First-principles data

Q: What does DFT-r2SCAN give for a dilute O solute in Er4WN4 (P4/nmm)?
A: The E_sol(O_N) is -7.41 eV, the E_sol(O_N) at the solubility limit is -0.30 eV and the relaxation volume of O on the N site is -2.6 Å3.

Task: estimate the DFT-r2SCAN result for the dilute limit of O doping in N5 Sc3 Ti3 (C2/m, monoclinic).
Answer: E_sol(O_N) -6.38 eV, E_sol(O_N) at the solubility limit 0.13 eV and relaxation volume of O on the N site -1.1 Å3

Task: estimate the DFT-r2SCAN result for a dilute O solute in TiTc2N4 (Pnnm).
Answer: E_sol(O_N) -2.68 eV, E_sol(O_N) at the solubility limit 0.33 eV and relaxation volume of O on the N site 1.3 Å3

Task: estimate the DFT-r2SCAN result for the dilute limit of O doping in Mo3 N6 Ti2 (P6_3/mcm, hexagonal).
Answer: E_sol(O_N) -2.17 eV, E_sol(O_N) at the solubility limit 1.33 eV and relaxation volume of O on the N site 1.2 Å3

Q: What does DFT-r2SCAN give for the dilute limit of O doping in Li1 N5 Ta3 Ti1 (C2/m, monoclinic)?
A: The E_sol(O_N) is -5.30 eV, the E_sol(O_N) at the solubility limit is -0.24 eV and the relaxation volume of O on the N site is -0.8 Å3.

Task: estimate the DFT-r2SCAN result for a dilute O solute in ScTa2N (I4/mmm).
Answer: E_sol(O_N) -6.56 eV, E_sol(O_N) at the solubility limit 0.45 eV and relaxation volume of O on the N site -1.1 Å3